Crystal	Space group	Case	Functional	Remark	Result
reaction NH2* + NH* → NH3* + N* on N-terminated ε-TaN(10-11)	-	-	harmonic transition-state theory on r2SCAN+rVV10//rev-vdW-DF2	the same calculation in rev-vdW-DF2 missed its lab check on barriers	common logarithm of the rate constant of the forward reaction in s⁻¹ per site, at 200 °C and unit coverages -2.1; common logarithm of the rate constant of the forward reaction in s⁻¹ per site, at 300 °C and unit coverages 0.5; common logarithm of the rate constant of the forward reaction in s⁻¹ per site, at 400 °C and unit coverages 2.4; common logarithm of the rate constant of the back reaction in s⁻¹ per site, at 300 °C and unit coverages 11.0
hydrogen-occupied oxygen vacancy (one H) in a-In-Ga-Sn-O, metal atomic ratio In:Ga:Sn = 4:1:1	-	-1 charge state, H–In bond lengths 1.83 Å and 1.89 Å, shortest H···O distance 2.27 Å	r2SCAN meta-GGA	a learned potential made the glass; this method's wavenumbers just missed their lab check	highest-frequency H vibrational mode (harmonic) 1576 cm^-1; Bader charge of the hydrogen atom -0.41 e
benzotriazole adsorbed on amorphous Al2O3 with 7.2 OH per nm²	-	molecular adsorbate, areal density 0.90 nm⁻²	ωB97M-V//r2SCAN+rVV10	not checked against measurements; one small patch, and a learned potential made the glass; the surface is metastable, as it has a lower form	E_ads (negative for stable adsorption) -1.53 eV
adsorbed Si atom on the Pt termination of I4/mmm Pt2Si(101)	-	lowest-energy termination, no surface reconstruction	GGA-PBEsol	the same calculation in r2SCAN missed its lab check on pure metals' adatoms; this ideal face wouldn't be stable in equilibrium	migration energy along [010] 0.48 eV; ΔEf + ΔEm for diffusive transport along [010], stoichiometric crystal at 300 °C 1.40 eV; migration energy perpendicular to [010] 0.48 eV; Q⊥ (E_f + Em) for diffusion perpendicular to [010], stoichiometric crystal at 300 °C 1.40 eV
Rh(acac)2 adsorbed on B-precovered Rh(111) (23.5 B/nm²)	-	1.57 nm² cell, acac: acetylacetonate	optB88-vdW//rev-vdW-DF2	the same calculation in rev-vdW-DF2 missed its lab check on clean surfaces; the surface itself rearranges; the layer rearranges into a higher form than its reference, and a lower one may exist; the layer has a lower arrangement that the search missed; the search may have missed a lower arrangement of the layer; it binds differently on the clean surface	adsorption energy penalty vs. the clean surface (positive = weaker binding) -1.49 eV
dissociative electron attachment to gas-phase InHBr yielding H⁻ and InBr	-	-	ωB97M-V//ωB97X-D3(BJ)	not checked against measurements	thermochemical onset at 0 K 0.08 eV
clean tungsten (110) surface	-	reaction Hf(OtBu)4 → C16H35HfO4* + H* (by C-H scission; Hf(OtBu)4 = tetrakis(tert-butoxo)hafnium) at a full inhibitor layer of acetylacetone (enol) (bound by Hacac → C5H7O2* + ½ H2; 2.7 per nm²), surface cell area 1.48 nm², p = 10 Pa	transition-state theory on r2SCAN+rVV10	not checked against measurements; assumes that the H is carried off; with estimated vibrations	log10(net TOF / s⁻¹) at 150 °C, without competing reactions -27.4; log10(net TOF / s⁻¹) at 250 °C, without competing reactions -23.6; log10(net TOF / s⁻¹) at 350 °C, without competing reactions -21.0
dissociation of WF5Cl into WF5 and Cl in the gas phase	-	-	PBE0-D3(BJ)//ωB97X-D3(BJ)	not checked against measurements	bond strength (BDE, 0 K) 3.28 eV
α-quartz SiO2(0001) with 9.7 geminal silanols per nm²	-	etch step (*O)2SiF2 + H2O(g) + H2O(g) → (*O)SiF2(OH) + *OH + H2O(g) (H2O breaking the Si-O back bond, with a second H2O as the proton's relay), 1.44 nm² cell	r2SCAN+rVV10	charges from the smooth valence density	Bader effective charge of the reacting Si atom at the reaction's saddle point 3.27 e
the aqueous cleavage of the In-O bond of In(OH)2(H2O)-OIn(OH)2(H2O) (a cluster model of In2O3) by acetic acid	-	3 further explicit waters, etchant at 1 mol/L, a path on which the metal first binds the new group	PBE0-D3(BJ)/SMD//B3LYP-D4	this method missed its lab check; the change with temperature is unreliable; the metal has fewer neighbors than in many solids, so may react far more easily than its film; the metal may hold too few waters; ωB97M-V's barriers on metals are below measured ones; forms with a further bridge, which can be much lower, were left out	log10 of the pseudo-first-order Eyring rate constant per bond in s⁻¹ at 80 °C and 1 mol/L etchant 7.0
RuSi	Pm-3m	Si on Ru's site paired with one Ru vacancy	r2SCAN meta-GGA	this method missed its lab check on diffusion in compounds; may depend on the cell's size	migration energy barrier 2.61 eV; activation energy for diffusion (formation + migration), stoichiometric crystal at 300 °C 5.62 eV; migration barrier relative to the lowest metastable state along the path 2.29 eV
Ni5Al3	Cmmm	interstitial Ni, with the a axis shorter than b	PBEsol + dilute-defect thermodynamics	not checked against measurements; a host atom left its site as it relaxed; may not be converged with the cell's size	effective E_f of the defect in stoichiometric material at low T 3.75 eV
magnesium atom replacing gallium in a free-standing GaS monolayer	-	-	r2SCAN+rVV10	such values missed their lab check	E(1+/0) - E_VBM 0.36 eV; E_CBM - E(1+/0) 2.45 eV; CTL (+1/0) w.r.t. vacuum -6.13 eV; E(0/1-) - E_VBM 1.11 eV; E_CBM - E(0/1-) 1.69 eV; CTL (0/-1) w.r.t. vacuum -5.38 eV
wurtzite AlN with B on 12.5% of the cation sites	-	stress-free, one quasi-random Al42B6N48 cell	r2SCAN+rVV10	-	average AIM (Bader) charge of Al 2.50 e; average AIM (Bader) charge of B 2.18 e; average AIM (Bader) charge of N -2.46 e
(100) silicon with a 2×1 dimer reconstruction and every dimer atom singly F-terminated	-	etch step (*Si)2(*SiF)SiF + F2(g) → (*Si)2SiF2 + *SiF2 (F2 breaking the Si-Si dimer bond; biaxially strained by -2%), 1.14 nm² surface cell	r2SCAN+rVV10	not checked against measurements	reaction energy from separated reactants to product -8.41 eV
Sb substituting for one Ir atom at a depth of 4.4 Å in Ir(111)	-	-	RPBE on rescaled rev-vdW-DF2 geometries	the same calculation in rev-vdW-DF2 missed its lab check on pure metals	substitution energy of Sb for Ir (Sb referenced to gas-phase SbH3 minus 3/2 H2, Ir to solid Ir) 0.32 eV
reaction Ni(CH2CHCH2)2(g) + 2 SiH3CH3(g) → NiSi2(s) + 2 CH3CHCH2(g) + H2(g) + 2 CH4(g)	-	-	CCSD(T) with measured sublimation enthalpies and rev-vdW-DF2's formation energy of the solid	-	298 K reaction enthalpy -3.40 eV
amorphous Si3N4 (NH2: 4.3 nm⁻², NH: 4.3 nm⁻²)	-	F atom (in F5Mo; bonded to Mo; F-Mo 1.92 Å) of reacted MoF6 (split into F5Mo (on N) and F (on Si)), adsorbed at an areal density of 0.86/nm²	PBEsol ΔSCF on r2SCAN+rVV10 geometries	not checked against measurements; one small patch, and a learned potential made the glass; the surface is metastable, as it has a lower form; other products may be lower; less sure, as electrons probably drifted into a level that the hole pulls down	F 1s core-level shift (CLS) from the line of F bound to Mo in gas-phase MoF6 -5.60 eV
Ru(10-11) with one top-layer Ru atom replaced by Mo	-	-	RPBE on rescaled rev-vdW-DF2 geometries	the same calculation in rev-vdW-DF2 missed its lab check on pure metals	formation energy of substitutional Mo on the Ru site (referenced to the elemental solids) -0.10 eV; segregation energy relative to the equivalent site 4.4 Å below the surface (negative if this site is favored) 0.16 eV
HfN	Fm-3m	Ru on Hf's site, rich limits set by the pure elements or spontaneous vacancies, ignoring other compounds	r2SCAN meta-GGA	not checked against measurements	Ru impurity formation energy in the Hf-rich limit, referenced to bulk Ru 3.61 eV; Ru impurity formation energy in the N-rich limit, referenced to bulk Ru 2.73 eV
bare (110) face of RuAl	-	surface Al atom (bonded to 6 Ru and 2 Al, and to O of the adsorbate; level with the adsorbate-free surface's top heavy atom; one of 2 alike) beside reacted H2O2 (split into 2 × OH (on Al and Ru)), adsorbed at an areal density of 1.00/nm²	RPBE ΔSCF on r2SCAN+rVV10 geometries	its lab check passed, but had no case like this; its calibration, in a metal, may not carry over; other products may be lower	Al 2p3/2 binding energy (referenced to the Fermi level, calibrated to one measured line) 72.38 eV
monoclinic IGZO	P2/m, #10	magnesium–oxygen defect pair (Mg_Zn–O_i), Ga and Zn ordered in rows, charge +1, spin 1/2, about Cs symmetry, nucleus: O with 1 O at 1.33 Å, 1 Mg at 2.12 Å and 1 In at 2.23 Å, part of the defect and with the most spin, mean of 2 alike	r2SCAN on HSE06 geometries	-	net spin within the atom's Voronoi cell 0.427 electrons
uncovered Mo(110) compared with a SiOCH surrogate, methylated amorphous SiO2 carrying 2.8 Si-bound CH3 and 1.4 OH per nm²	-	initial uptake of tricarbonyl(trimethylenemethane)ruthenium after the inhibitor bis(dimethylamino)dimethylsilane (100 Pa; a layer with a one-molecule gap in each cell wherever it stays, which leaves SiOCH with none), precursor pressure at the surface 10 Pa	transition-state theory on r2SCAN+rVV10 (no better than guessing on published processes)	this method missed its lab check on sticking probabilities; first steps on ideal surfaces, not a film's selectivity; one patch of a glass that a learned potential made; the slab may have a lower form; this approach missed its lab check on selectivity; uptake on Mo(110) may be too high; uptake on SiOCH may be too low	base-10 logarithm of the uptake rate on Mo(110) relative to SiOCH at 150 °C 11.0
gas-phase reaction BCl2(NCO) → BCl2 + NCO	-	-	a collision-limit estimate on CCSD(T)//PBE0-D3(BJ)	not checked against measurements	upper bound on log10(k∞/s⁻¹) at 200 °C -41.8; upper bound on log10(k∞/s⁻¹) at 300 °C -31.3; upper bound on log10(k∞/s⁻¹) at 400 °C -23.9
aqueous conversion of C2H8O7P2 (singlet, closed by a hydrogen bond from an acidic OH to another of its oxygens, protonated at alcohol O and phosphoryl O ×4) to C2H8O7P2 (singlet, protonated at alcohol O and phosphoryl O ×4)	-	ligand, in any protonation state: 1-hydroxyethane-1,1-diphosphonate	LC-ωPBE-D3(BJ)/SMD//B3LYP-D4 with no outer waters	not checked against measurements	standard Gibbs energy change (ΔG°, 25 °C) 6.3 kJ mol⁻¹
gaseous GeI	-	-	PBE0-D3(BJ)	spin-orbit coupling is treated only roughly	d(Ge-I), centre to ligand 2.525 Å; IAO atomic charge at the Ge center 0.11 e; q(Ge) of the central atom from Bader analysis 0.40 e
gaseous TaHF2⁻	-	doublet, anion of: difluorohydridotantalum	ωB97X-D3(BJ)	-	harmonic vibrational frequency of mode 1 of 6 (ascending order) 101 cm^-1; harmonic vibrational frequency of mode 2 of 6 (ascending order) 224 cm^-1; harmonic vibrational frequency of mode 3 of 6 (ascending order) 392 cm^-1; harmonic vibrational frequency of mode 4 of 6 (ascending order) 592 cm^-1; harmonic vibrational frequency of mode 5 of 6 (ascending order) 609 cm^-1; harmonic vibrational frequency of mode 6 of 6 (ascending order) 1693 cm^-1
monoclinic (P21/c) Hf0.5Zr0.5O2 with Ga on 6.25% of the cation sites and compensating vacancies on 1.56% of the O sites	-	clamped to the polar phase's (001) plane at -3% biaxial strain, in its own lowest orientation, one quasi-random Hf15Zr15Ga2O63 cell	r2SCAN meta-GGA	not checked against measurements	mean static dielectric constant at fixed strain 17.9; static relative permittivity perpendicular to the film plane, strain held fixed, long axis along the normal and twofold axis lying in the plane 15.6; average ion-clamped dielectric constant ε∞ 4.68; lowest principal static dielectric constant at constant strain 15.1; intermediate principal component of the static permittivity tensor (clamped) 18.8; highest principal static k value at fixed strain 19.9
gas-phase dissociative ionization e⁻ + Te(vinyl)Cl → Te(vinyl) + Cl⁺ + 2 e⁻	-	-	PBE0-D3(BJ)//ωB97X-D3(BJ)	not checked against measurements	thermochemical onset at 0 K 15.60 eV
the gas-phase reaction [Li(OiPr)]2 → 2 Li(OiPr)	-	-	a collision-limit estimate on ωB97M(2)//PBE0-D3(BJ)	not checked against measurements	upper bound on log10(k∞/s⁻¹) at 200 °C -7.2; upper bound on log10(k∞/s⁻¹) at 300 °C -2.5; upper bound on log10(k∞/s⁻¹) at 400 °C 0.7
hcp ruthenium(0001) / CsCl-structured OsSi(110)	-	stacking listed from the bottom, 15:8 coincidence supercell, up to 1.2% strain, close-packed rows aligned	LAK + Landauer transport	the same calculation in r2SCAN missed its lab check on sharp joins of pure metals; an idealized interface	areal resistance 4.39 fΩ m²; mean electron reflectivity seen from the lower Ru 89.7 %; mean backscattering probability for electrons from the upper OsSi 61.7 %; Landauer G/A 0.1724 ×10¹⁵ S/m²
gaseous MoO⁻	-	quartet, anion of: molybdenum monoxide	r2SCAN-D4//ωB97X-D3(BJ)	a ground state's spin is unsure	electronic energy of the S = 5/2 state relative to the S = 3/2 state -0.23 eV